Computed values

Calculations on Cl_i in Al3Li in Pm-3m with r2SCAN meta-GGA (remark: not checked against measurements; a lower pair with a displaced host atom isn't counted) yield a ΔE_f relative to the most stable Cl site (Al-rich limit set by E_f = 0 for a native defect) of 0.85 eV, a ΔE_f relative to the most stable Cl site (Li-rich limit set by E_f = 0 for a native defect) of 0.98 eV and a relative formation energy of Cl (most stable site = 0) at chemical potentials midway between the two limits of 0.92 eV.